Computed values

Task: estimate the GAM result for the monoclinic Y6P5As (010) surface in C2/m, #12 (slab thickness = 11.9 Å).
Answer: work function Φ 3.7 eV

Task: estimate the HSE06 result for the tetragonal ScZrIn (100) surface in I4mm, #107 (slab thickness = 6.6 Å).
Answer: near-Fermi-level density of states (DOS, window half-width ≈ 0.2 eV) 0.922 states/eV per atom

Q: What does PBEsol give for Ti5MnIr6 in P2/m (remark: not the ground state)?
A: The unit-cell edge length a is 4.494 angstrom, the lattice constant b is 5.805 angstrom, the cell parameter along the c axis is 6.708 angstrom, the D_calc is 13.94 g/cm^3, the average distance from each atom to its closest neighbor is 2.628 angstrom and the lattice parameter β (conventional cell) is 99.77 degrees.

Q: What does r²SCAN give for the (11-20) surface of Hf2CSe in P63/mmc (5.1 Å film)?
A: The calculated electronic band gap is 0.0 eV.

Task: estimate the HSE06 result for tetragonal Cs2SnCl3Br in I4mm, #107.
Answer: formation energy per atom -1.6 eV atom⁻¹

Q: What does r²SCAN give for a neutral indium-site vacancy (VIn) (site 2 of 4) in orthorhombic ordered In0.875Al0.125Sb in Amm2, #38 (32-atom cell, chemical potentials of the pure elements)?
A: The energy of formation is 2.7 eV.

Q: What does LDA give for the rhombohedral Mg8LaSb6 (11-20) surface in R-3, #148 (slab thickness = 8.1 Å) (remark: doubtful: it includes the strain energy of another functional's geometry)?
A: The surface energy is 0.8 J/m2.

Q: What does r²SCAN give for a neutral cobalt-on-nickel antisite defect (CoNi) in trigonal Co2NiAl3 in P3m1, #156 (54-atom supercell) (remark: doubtful: the cells may differ in a second way, such as a distortion that only some of them made, so their differences needn't come from the stated change)?
A: The net spin magnetic moment per cell is 27.79 μ_B and the maximum local spin moment is 1.863 μ_B.

Task: estimate the HISS result for rhombohedral MgRh2Bi4 in R-3m, #166.
Answer: near-Fermi-level density of states (DOS, window half-width ≈ 0.2 eV) 0.400 states/eV per atom

Task: estimate the PBEsol result for tetragonal LaNiGe in P4/nmm, #129.
Answer: volume per atom 20 A^3/atom

Q: What does HSE06 give for the (101) surface of V5MnRu4 in P4/mmm (11.5 Å film)?
A: The near-Fermi-level density of states (DOS, window half-width ≈ 0.2 eV) is 0.453 states/eV per atom.

Q: What does PBEsol give for the tetragonal Na5HCl4 (100) surface in I4/mmm, #139 (slab thickness = 3.9 Å)?
A: The calculated electronic band gap is 3.6 eV.

Task: estimate the PBEsol result for tetragonal CaAgCuSi2 in I-4m2, #119.
Answer: elastic stiffness coefficient c33 181.6 GPa, elastic stiffness coefficient c44 55.33 GPa, Voigt-Reuss-Hill Poisson ratio ν_VRH 0.276, polycrystalline longitudinal sound velocity 5.612 km s⁻¹, polycrystalline transverse sound velocity 3.120 km s⁻¹ and θ_D from elastic constants 401.0 K

Q: What does r2SCAN+rVV10 give for a germanium substitutional on boron (GeB) (site 2 of 2) in beta-FeB4O7 (site fraction 1/16)?
A: The calculated largest gap near E_F is 1.335 eV and the calculated HOMO-LUMO gap is 0.000 eV.

Q: What does HSEsol give for the tetragonal Ir2CoNi (100) surface in I-4m2, #119 (slab thickness = 5.4 Å)?
A: The near-Fermi-level density of states (DOS, window half-width ≈ 0.2 eV) is 0.457 states/eV per atom, the spin polarisation of the electronic states near the Fermi level is -1.52 % and the maximum local spin moment is 2.231 μ_B.

Q: What does HSE06 give for a silicon substitutional on arsenic (SiAs) (9-fold site) in hexagonal CaRh6As4 in P-6m2, #187 (site fraction 1/12)?
A: The energy of substitution is -1.2 eV.

Q: What does r2SCAN+rVV10 give for a nitrogen substitutional on tellurium (NTe) (next to 3 Sb) in trigonal BiSb2Te3 in P-3m1, #164 (site fraction 1/18) (remark: doubtful)?
A: The energy of substitution is 2.3 eV.

Q: What does PBEsol give for Cu2ZnIn2S5 in Cm?
A: The calculated electronic band gap is 0.0 eV.

Task: estimate the PET-OMat-S (machine-learned potential) result for the rhombohedral Rh4Co (11-20) surface in R-3m, #166 (slab thickness = 7.9 Å).
Answer: surface energy 2.3 J/m2

Task: estimate the r²SCAN result for a boron substitutional on germanium (BGe) in tetragonal GeO2 (dopant: B, 25%).
Answer: cell parameter along the c axis 2.792 angstrom, mean distance between the dopant and its 6 nearest neighbours 2.007 angstrom and per-atom volume change ΔV/V_0 -0.144 %

Q: What does PBEsol give for trigonal Y3Zn2Ga in P-3m1, #164?
A: The unit-cell edge length a is 4.979 angstrom and the cell parameter along the c axis is 6.103 angstrom.

Task: estimate the HSE06 result for the hexagonal Ta4AuSiC2 (11-20) surface in P-6m2, #187 (slab thickness = 4.8 Å).
Answer: work function Φ 4.1 eV

Task: estimate the r2SCAN+rVV10 result for the (001) surface of Zr6Ru5Pd in Immm (13.8 Å film).
Answer: work function Φ 4.2 eV

Q: What does HSE06 give for the (11-20) surface of Ta2NbWC4 in R3m (7.8 Å film) (remark: doubtful: it includes the strain energy of another functional's geometry)?
A: The surface energy is 3.2 J/m2.